Th (Fm-3m), (110) surface, 7.0 Å film | WC | calculated VBM–CBM gap 0.0 eV; vs experiment: bulk Th (Fm-3m): band gap 0 eV (a metal, no gap)
CuAuTe (Cmcm), (010) facet, 13.3 Å slab | DFT (LDA) (remark: doubtful: it includes the strain energy of another functional's geometry) | surface energy per unit area 0.5 J m⁻²
HfZrSiGeO8 (Pm) | DFT-PBEsol | m_e* 0.80 m_0
GeSi2N4 (Cc), neutral N-on-Ge antisite defect, 28-site supercell, all Δμ = 0 relative to the elemental phases | PBE+D2 (remark: doubtful: it includes the strain energy of another functional's geometry) | E_f 7.0 eV